First-principles data

Formula, Case, Method, Remark, Result
Mo((CH₃)₃CN)2(N(CH₃)₂)2/purge/CH₃OH/purge sequence for thermal ALD of Mo on Mo(321), "doses: 10 Pa for 2 s then 100 Pa for 10 s, with 5 s purges", a mean-field microkinetic model on rev-vdW-DF2 (worse than guessing on published processes), "this model missed its lab check; every site acts as a step edge in the model; the model has no sink for the precursor's carbon, so any that stays limits growth; saturation is unsure, as dense layers rebuild the surface; no growth of Mo, with solid C favoured; that may be false, as this functional puts deposition too far uphill", net Mo growth per cycle (100 °C) 0.00 atoms/nm²; net Mo growth per cycle (300 °C) 0.00 atoms/nm²; net Mo growth per cycle (400 °C) 0.00 atoms/nm²
"Mo₃Si film grown by thermal ALD from sequential Mo(PF₃)₆ and Si₂H₆ exposures, in that order, on Si-terminated Mo₃Si(110)", "doses: 10 Pa for 2 s then 100 Pa for 10 s, with 5 s purges", a mean-field microkinetic model on RPBE//rev-vdW-DF2 (worse than guessing on published processes), "this model missed its lab check; no growth of Mo3Si; that may be false, as this functional puts deposition too far uphill", net Mo growth per cycle (400 °C) 0.00 atoms/nm²; net Si growth per cycle (400 °C) 0.00 atoms/nm²
thermal MoSi₂ ALD on the Si termination of hexagonal MoSi₂(10-11) with MoF₆ in the first half-cycle and SiH₃Cl in the second, "doses: 10 Pa for 2 s then 100 Pa for 10 s, with 5 s purges", a mean-field microkinetic model on r²SCAN+rVV10//rev-vdW-DF2 (worse than guessing on published processes), "this model missed its lab check; some by-products' volatility is assumed; saturation is unsure, as dense layers rebuild the surface; no growth of MoSi2; that may be false, as this functional puts deposition too far uphill", net Mo growth per cycle (200 °C) 0.00 atoms/nm²; net Si growth per cycle (200 °C) 0.00 atoms/nm²